adsorbate-free Cu(111) against model SiOCH (methylated a-SiO2, 2.8 Si-bound CH3 and 1.4 OH per square nanometre), initial uptake of TiBr4 after the inhibitor (dimethylamino)trimethylsilane (100 Pa; a full layer wherever it stays), precursor at 10 Pa
functional: transition-state theory on r²SCAN+rVV10 (no better than guessing on published processes)
remark: this method missed its lab check on sticking probabilities; first steps on ideal surfaces, not a film's selectivity; one patch of a glass that a learned potential made; the slab may have a lower form; this approach missed its lab check on selectivity; uptake on Cu(111) is rough
log10 of the Cu(111)/SiOCH uptake rate ratio at 250 °C: 8.8